Calculated properties

- Zr3Co8Al in P3m1: DFT-r2SCAN formation energy from the elements -0.24 eV per atom
- La2In5Bi5 in C2/m: r²SCAN+rVV10 Fermi-level density of states g(EF) in the presence of SOC 0.33 per eV per atom
- orthorhombic Cu1 S4 Sn1 V1 in Imma, orthorhombic: DFT-r2SCAN formation energy from the elements -0.77 eV per atom
- Ca2ScO3 in Immm: DFT-r2SCAN Bader partial charge averaged over Ca sites 1.42 e, Bader partial charge averaged over Sc sites 1.79 e, Bader partial charge averaged over O sites -1.54 e
- orthorhombic Ba1 H6 Sr2 in Immm, orthorhombic: r²SCAN with spin–orbit coupling r²SCAN bandgap including SOC 1.37 eV
- tetragonal B2 C3 Ni2 Th3 in I4/mmm, tetragonal: DFT-r2SCAN ratio of absorption cross-section to particle volume for a small sphere suspended in water at wavelengths of 400 to 700 nm 16 μm²/μm³, ratio of absorption cross-section to particle volume for a small sphere suspended in water at wavelengths of 700 to 1350 nm 9.2 μm²/μm³
- SrBiGaS4 in P21/m: r²SCAN with spin–orbit coupling r²SCAN bandgap including SOC 1.57 eV
- rhombohedral Ga2 Li2 Pt1 in R-3m, rhombohedral: DFT-r2SCAN Li–Li nearest-neighbor distance 2.60 angstrom, nearest-neighbour Pt–Ga distance 2.60 angstrom
- rhombohedral Bi2 Se6 Sr3 in R-3m, rhombohedral: r²SCAN+rVV10 bulk modulus 39 GPa
- BaPtSn in C2/m: DFT-r2SCAN Sn 5p electron count per atom (filled states) 3.2, occupied Sn 5p band centre relative to EF -2.53 eV
- RbSbB2O6 in Pmn21: DFT-r2SCAN me*[010] 0.49 m_e, electron m* (∥ c) 0.64 m_e, conduction-band effective mass along a 0.99 m_e
- monoclinic Au2 Pu1 Rb2 Se4 in C2/m, monoclinic: r²SCAN+rVV10 Pu-projected spin moment magnitude from a calculation with spin-orbit coupling 4.16 Bohr magnetons
- tetragonal Ce3 Si2 in P4/mbm, tetragonal: DFT-r2SCAN g(EF) 1.16 per eV per atom
- tetragonal Fe1 Ga2 Se4 in P-42m, tetragonal: DFT-r2SCAN energy above the convex hull 3 meV/atom, cohesion energy 3.54 eV per atom, crystallographic density Dx 5.00 g cm⁻³
- Mg2AgGa in P4/mmm: DFT-r2SCAN electric field gradient Vzz at Mg -0.19 ×10²¹ V/m², (Vxx − Vyy)/Vzz at the Mg site 0.00, modulus of the magnesium nuclear quadrupole coupling e²Qq/h 0.915 MHz, highest Mg NQR frequency 0.274 MHz, electric field gradient Vzz at Ag 0.56 ×10²¹ V/m², (Vxx − Vyy)/Vzz at the Ag site 0.00
- orthorhombic In1 Mg5 Pt6 in Immm, orthorhombic: DFT-r2SCAN absorptive part of the interband relative permittivity at 3 eV 11, absorptive part of the interband relative permittivity at 5 eV 5.4